DFT results

Q: What does r2SCAN give for MgZr3Ni8 (R3m)?
A: The nearest neighbours (Ni–Ni) is 2.40 Å, the nearest neighbours (Zr–Ni) is 2.76 Å and the nearest neighbours (Mg–Ni) is 2.79 Å.

Q: What does r²SCAN+rVV10 give for Fr2LiAlP2 (Ibam)?
A: The nearest neighbours (Al–P) is 2.42 Å, the nearest neighbours (Li–P) is 2.66 Å and the nearest neighbours (Fr–P) is 3.53 Å.